Calculated properties

We ran PBEsol on HSE06 geometries on Sc on Hf's site next to W on Hf's site in monoclinic HfO2 [P21/c] (charge 0, spin 1/2, about C1 symmetry, nucleus: Hf with 7 O at 2.04 to 2.29 Å, 3.39 Å from the atom with the most spin) and found that its N↑ − N↓ in the atom's Voronoi cell is 0.013 electrons.

We ran PBEsol on HSE06 geometries on the F–Cl complex (F_i–Cl_C) in 4H-SiC (4H polytype, charge +1, spin 1/2, on the hexagonal site of C, about C1 symmetry, nucleus: Si with 4 C at 1.87 to 1.91 Å, 3.13 Å from the atom with the most spin) and found that its N↑ − N↓ in the atom's Voronoi cell is 0.019 electrons.

We ran PBEsol on HSE06 geometries on Ru incorporated on the Zr sublattice (RuZr) in monoclinic ZrO2 (charge 0, spin 1, about C1 symmetry, nucleus: Zr with 7 O at 2.06 to 2.30 Å, 3.34 Å from the atom with the most spin) and found that its N↑ − N↓ in the atom's Voronoi cell is 0.003 electrons.

When Pt on Si's site next to interstitial Na in diamond cubic Si [Fd-3m] (charge 0, spin 1/2, about C1 symmetry, nucleus: Si with 4 Si at 2.35 to 2.50 Å and 1 Na at 2.74 Å, 3.89 Å from the atom with the most spin) is calculated with DD-PBE0 on HSE06 geometries (remark: the ground state is unsure), the N↑ − N↓ in the atom's Voronoi cell is 0.034 electrons.

When the vacancy–P complex (VO–PSi) in hafnon (HfSiO4) (charge 0, spin 1/2, about Cs symmetry, nucleus: P with 3 O at 1.61 to 1.64 Å, part of the defect, 3.06 Å from the atom with the most spin) is calculated with r2SCAN on HSE06 geometries (remark: this charge is never the stable one), the N↑ − N↓ in the atom's Voronoi cell is 0.143 electrons.